Computed values

## ordered Ge0.5Si0.5O2 (F-43m), lattice fixed to that of SnSiO4
DFT-PBE results
electron band mass: 0.34 mₑ

## CoNi2Si6 (Immm), biaxially strained by +3% in the (001) plane
DFT-PBEsol results
maximum first-shell bond length around silicon: 2.371 angstrom
(001) out-of-plane strain: -2.014 %

## rock-salt PbTe (Fm-3m)
PET-OMat-S (machine-learned potential) results
bulk modulus B: 37 GPa
measured: bulk modulus = 38.9 GPa (6-coordinated)

## LuYAl2O6 (P4/mmm), pressure: 6 GPa
DFT-PBEsol results
a-axis lattice constant: 3.642 angstrom
c-axis lattice parameter: 7.284 angstrom
density: 7.111 g/cc
average nearest-neighbor distance: 1.970 angstrom
smallest first-neighbour distance of oxygen: 1.815 angstrom
maximum first-shell bond length around oxygen: 1.827 angstrom

## cubic KCdF3
SevenNet-0 (machine-learned potential) results
heat of formation: -2.42 eV/atom

## SnSi5 (Imm2), pressure: 1 GPa
DFT-PBEsol results
remark: doubtful: the gap is so narrow that the bands may be inverted
electron band mass: 0.26 mₑ

## MgSn2O4 (C2/m)
SevenNet-0 (machine-learned potential) results
E − E(Imma): 27.94 meV/atom

## Y2Sc2InN5 (I4/mmm)
DFT-PBE results
electron band mass: 0.21 mₑ

## Ge2SbGaTe5 (P3m1), P3m1 atomic arrangement with 30% mixed pairs
PET-OMat-S (machine-learned potential) results
remark: doubtful: it includes the strain energy of another functional's geometry
heat of formation: -0.13 eV/atom

## NiGe (P6_3/mmc)
DFT-PBE results
heat of formation: -0.28 eV/atom

## W2MoGe3Si3 (Cm), -0.75% strain applied along the [001] axis
DFT-PBEsol results
average DOS within approximately ±0.2 eV of the Fermi level: 0.149 states/eV per atom
energy relative to the unstrained structure: 1.129 meV/atom
uniaxial tensile stress (negative in compression): -3.346 GPa

## V7AgO12 (C2/m)
PBE+U results
heat of formation: -2.22 eV/atom

## Cs2RbMn3F9 (P6_3/mmc)
PBE+U results
heat of formation: -3.01 eV/atom

## TaWMo2 (P2/m), biaxially strained by -1% in the (001) plane
RPBE results
volume: 16.5 Å^3/atom

## ordered KCl0.5Br0.5 (P4/mmm)
DFT-PBEsol results
computed E_gap: 4.64 eV

## BP (P-6m2), starting prototype: WC
MACE-MPA-0 (machine-learned potential) results
remark: doubtful: it includes the strain energy of another functional's geometry
energy relative to wurtzite: 1437 meV/atom